We ran r2SCAN+rVV10 on a surface O atom (bonded to H and Si, and to Al of the adsorbate; donating an H bond to O; 0.1 Å below the adsorbate-free surface's top heavy atom) beside intact adsorbed AlI3 on SiO$_2$(101) (α-cristobalite, single SiOH: 4.9 nm⁻²) (surface concentration Γ = 0.61 nm⁻²) and found that its O–H bond length is 0.99 Å, its O–Si bond length is 1.70 Å, its O–Al bond length to the adsorbate is 1.86 Å and its H···O distance as donor D in D–H···O is 1.87 Å.
When Br trapped at a vacancy of W in hexagonal C1 W1 (P$\bar{6}$m2) (Br coordinated by 6 C and 2 W) is calculated with r2SCAN, the minimum Br-C distance is 2.11 Å, the minimum Br-W distance is 2.65 Å and the off-center displacement of Br from the vacancy at the nearest ideal W site is 0.37 Å.
When the reaction Ni(Me-amd)2(g) + 4 NH3(g) → Ni(s) + 8 HCN(g) + 11 H2(g) (Me-amd: N,N'-dimethylacetamidinate) is calculated with RPBE//rev-vdW-DF2 (remark: this method missed its lab check, putting depositions too far uphill), the electronic energy of reaction is 13.51 eV, the reaction free energy ΔG(T = 200 °C, p$_i$ = 1 bar for each gas) is 1.73 eV, the reaction free energy ΔG(T = 300 °C, p$_i$ = 1 bar for each gas) is -0.15 eV and the reaction free energy ΔG(T = 400 °C, p$_i$ = 1 bar for each gas) is -2.06 eV.
We ran HSE06 on interstitial Pd in zinc-blende InSb (F-43m) (remark: a lower state may be missing; a further charge may be stable; this method missed its lab check) and found that its only stable charge state is 0.00 e.
We ran r2SCAN+rVV10 on Mo-site vanadium in 2H-MoTe$_2$ (P6$_3$/mmc) and found that its net atomic charge of V from Bader analysis, defect charge state 0 is 1.10 e and its net atomic charge of V from Bader analysis, defect charge state -1 is 1.09 e.
When the reaction Ni(EtCp)2* → Ni(EtCp)* + (EtCp)* on Ni/Si-terminated NiSi(111) precovered with 1.3 (EtCp) per nm² (slab cell with a surface area of 1.54 nm²) is calculated with harmonic transition-state theory on r2SCAN+rVV10//rev-vdW-DF2 (remark: the same calculation in rev-vdW-DF2 missed its lab check on clean surfaces' barriers; DFT didn't follow the whole path), the log10(k$_f$/s⁻¹) at 200 °C is 1.5, the log10(k$_f$/s⁻¹) at 300 °C is 3.5, the log10(k$_f$/s⁻¹) at 400 °C is 4.9 and the log10 k$_b$ (s⁻¹ per site, unit coverages) at 300 °C is -19.4.
We ran PBEsol on HSE06 geometries on Nb on Si's site in β-Si3N4 (P63/m) (charge 0, spin 1/2, about Cs symmetry, nucleus: Si with 4 N at 1.70 to 1.73 Å, 3.2 Å from the atom with the most spin) (remark: the isotropic part lacks core polarization) and found that its ²⁹Si isotropic hyperfine coupling constant is -30.5 MHz and its ²⁹Si anisotropic hyperfine parameter b (with A∥ = a + 2b) is -2.10 MHz.
When B$_{i}$ migration in cubic W (Pm$\bar{3}$n) (in 1 bar B$_2$H$_6$ + 1 bar H$_2$, dilute limit assumed, compound phases excluded) is calculated with RPBE + harmonic transition-state theory on rescaled r2SCAN geometries and vibrations (remark: the same calculation in r2SCAN missed its lab check on diffusivities), the log10 permeability in atoms/(m·s) at 100 °C is -3.7, the log10 permeability in atoms/(m·s) at 400 °C is 10.3 and the log10 permeability in atoms/(m·s) at 800 °C is 16.9.
When an O atom (neighbours Ga at 1.87 Å (which has 3 O), Ga at 1.89 Å (4 O), Zn at 2.05 Å (4 O); 2.21 Å from the defect) at an O vacancy holding one H (charge -1; as H on metal; the missing O was bonded to 1 In, 1 Ga and 1 Zn; nearest metals Zn at 1.7 Å, In at 2.0 Å, Ga at 2.6 Å, Ga at 3.4 Å and Ga at 3.6 Å) in amorphous InGaZnO4 (cooled at 3 K/ps) is calculated with r2SCAN (remark: such values missed their lab check; a learned potential made the glass; metals trap two of the electrons, and in HSE06 such forms are almost never as stable as charge +1), the ¹⁷O quadrupole coupling constant (C_Q) is 5.36 MHz and the electric field gradient asymmetry parameter is 0.38.
We ran RPBE-D3//r2SCAN+rVV10 on SiMe3(NMe2) adsorbed on Ge(100)-(2×1), with one SH and one H on each dimer, and every SH on the same side of the row (coverage 0.78 per nm², reacted: SiC5H16N (with H from the surface, unbound)) (remark: not checked against measurements; other products may be lower) and found that its ΔE$_{ads}$, reactive, from the gas phase (exothermic < 0) is -0.78 eV.
When Zn on Sn's site next to interstitial H in rutile SnO2 (P42/mnm) (charge -1, C1 symmetry, atom: the defect's H, with 1 O as neighbours) is calculated with r2SCAN, the largest principal self-force constant with all other atoms frozen is 40.6 eV/Å², the on-site force constant along the intermediate principal axis (all other atoms fixed) is 4.36 eV/Å², the smallest eigenvalue of the on-site force-constant matrix with all other atoms held fixed is 1.81 eV/Å² and the harmonic ZPE(H) − ZPE(D) is 90 meV.
When Cl$_{i}$ migration in orthorhombic Si2 Zr1 (Cmcm) (kick-out configuration with Cl in place of Si at the energy minimum, transport along the fastest axis [100], HCl/H$_2$ atmosphere with 1 bar of each gas, hypothetical dilute solution with no compound forming) is calculated with r2SCAN + harmonic transition-state theory (remark: not checked against measurements; one saddle of the network is mostly a move of host atoms, with an assumed prefactor; reaching this path from the most stable site may cost more), the log10 permeability in atoms/(m·s) at 100 °C is -63.3, the log10 permeability in atoms/(m·s) at 400 °C is -27.5 and the log10 permeability in atoms/(m·s) at 800 °C is -10.8.
When the reaction N2H4(g) → N2H3* + H* (dissociative adsorption; N2H3 goes to the Ga atom and H to the N atom) at two top atoms that face each other across a trough (bare Ga and bare N) on clean GaN(10-10) (1.32 nm² cell) is calculated with transition-state theory on ωB97M-V//r2SCAN+rVV10 (remark: r2SCAN+rVV10 missed its lab check on barriers), the log10 of the rate constant in s⁻¹ from the adsorbed state at 700 °C is 12.2, the log10 of the rate constant in s⁻¹ from the adsorbed state at 900 °C is 12.4 and the log10 of the rate constant in s⁻¹ from the adsorbed state at 1100 °C is 12.5.
We ran LAK on r2SCAN geometries on an O atom (bonded to 2 In and 1 Ga; 2.05 Å from the defect) at an O vacancy (charge +2; the missing O was bonded to 2 In and 2 Ga; nearest metals Ga at 2.0 Å, Ga at 2.1 Å, In at 2.4 Å, In at 2.5 Å and Ga at 3.2 Å) in a-InGaO (In:Ga = 1:1) (remark: such values missed their lab check; a learned potential made the glass) and found that its ¹⁷O quadrupole coupling constant (C_Q) is 5.88 MHz.
When the surface reaction MoO$_2$Br$_2$(a) → MoOBr$_2$(a) + O(a) on the Si termination of tetragonal MoSi$_2$(112) in the presence of 12.1 preadsorbed O atoms per nm² (slab cell with a surface area of 1.24 nm²) is calculated with harmonic transition-state theory on r2SCAN+rVV10//rev-vdW-DF2 (remark: the same calculation in rev-vdW-DF2 missed its lab check on clean surfaces' barriers; the layer has a lower arrangement that the search missed; the surface itself rearranges; may include a further rebuilding of the surface; any barrier to entering the layer is left out; only an estimate, as no saddle converged; may be too fast, as any rise to the separated fragments isn't counted), the log₁₀ of the reaction probability per gas-surface collision at 300 °C, without blocking by the layer is 0.0.
When an In atom (bonded to 6 O at 2.10 to 2.32 Å) in amorphous In-Ga-Zn oxide (In:Ga:Zn = 1:4:1) (defect-free, quenched sample 4) is calculated with r2SCAN (remark: such values missed their lab check, which had only other elements; a learned potential made the glass), the ¹¹⁵In quadrupole coupling C_Q (eQV_zz/h) is 163 MHz and the electric field gradient asymmetry parameter is 0.43.
When gaseous LaH(OEt)2 (name: diethoxohydridolanthanum) is calculated with CCSD(T)//ωB97X-D3(BJ) (remark: not checked against measurements), the vertical ionization potential is 8.12 eV, the adiabatic ionization energy (rearranged cation) is 6.79 eV, the vertical electron affinity is 0.50 eV, the AEA is 0.58 eV and the first VDE of the corresponding monoanion is 0.68 eV.
We ran PBEsol on HSE06 geometries on Hf on Al's site next to Ti on Al's site in wurtzite AlN (P63mc) (charge +1, spin 1/2, about Cs symmetry, nucleus: Al with 4 N at 1.88 to 1.93 Å, 2.99 Å from the atom with the most spin) (remark: the isotropic part lacks core polarization) and found that its ²⁷Al isotropic hyperfine coupling constant is 28.9 MHz and its axial part b of the aluminum-27 hyperfine interaction (A∥ = A$_{iso}$ + 2b) is 1.03 MHz.
We ran ωB97X-D3(BJ) on the transition state of the gas-phase protolysis Ru(acac)3 + HCl → Ru(acac)2Cl + Hacac (doublet path; Hacac: acetylacetone (enol), acac: acetylacetonate) and found that its d(Ru–O) of the breaking bond is 2.10 Å, its bond order (Mayer) of the Ru–O bond undergoing cleavage is 0.58, its d(H–Cl) of the breaking bond is 1.78 Å, its bond order (Mayer) of the H–Cl bond undergoing cleavage is 0.31, its distance between the Ru and Cl atoms of the bond being made is 2.94 Å and its forming-bond Ru-Cl Mayer BO is 0.38.
We ran ωB97M-V//ωB97X-D3(BJ) on the gas-phase dissociation GaH2(hmds)⁺ → GaH(hmds)⁺ + H (hmds: bis(trimethylsilyl)amido) (remark: not checked against measurements) and found that its reaction energy for dissociation at 0 K is 1.23 eV.
When the complex formed by H at an interstitial site and Si-site vanadium in 4H-SiC (4H polytype, charge -2, spin 1, on the quasi-cubic site of Si, about Cs symmetry, nucleus: Si with 4 C at 1.83 to 1.90 Å, 3.16 Å from the atom with the most spin, mean of 3 alike) is calculated with r2SCAN on HSE06 geometries (remark: the isotropic part lacks core polarization), the ²⁹Si isotropic hyperfine coupling constant is -18.4 MHz and the ²⁹Si anisotropic hyperfine parameter b (with A∥ = a + 2b) is -0.62 MHz.
When the ligand-exchange pathway from TaHBr$_4$ + SiH$_4$ to TaH$_2$Br$_3$ + SiH$_3$Br in the gas phase is calculated with ωB97M-V//ωB97X-D3(BJ) (remark: not checked against measurements), the enthalpy barrier at 298 K with respect to the free reactants on the singlet potential energy surface is 80.1 kJ mol⁻¹.
We ran r2SCAN+rVV10 on the reaction WCl5 → WCl4* + Cl* (dissociative adsorption) on bare Au(111) (1.16 nm² cell) (remark: not checked against measurements) and found that its adsorption energy prior to reaction, negative for binding is -1.23 eV, its reaction energy relative to the separated reactants is -0.99 eV and its E(product, best site found) − E(separated reactants) is -1.04 eV.
When perovskite (SrTiO$_3$)_8 containing 1 Sr-site Nd and 1 Ti-site Al (single-domain crystal at 0 K modeled by one zero-stress SQS, strain held fixed, space group P1, pseudocubic lattice constants a ≤ b ≤ c) is calculated with LDA (remark: the same calculation in r2SCAN+rVV10 missed its lab check; the cell is polar, so this may be a frozen ferroelectric's response; omits the quantum motion that keeps real SrTiO3 non-polar), the differential permittivity along a averaged over fields from −1 to +1 MV/cm is 116, the field-induced polarization along a at 1 MV/cm (stiffer sense) is 9.88 μC/cm², the energy storage density at 1 MV/cm along the a axis, in the stiffer sense is 4.40 J/cm³, the induced dipole moment per unit volume along a at 1 MV/cm (softer bias polarity) is 10.47 μC/cm² and the stored energy density at 1 MV/cm along a (softer field polarity) is 4.64 J/cm³.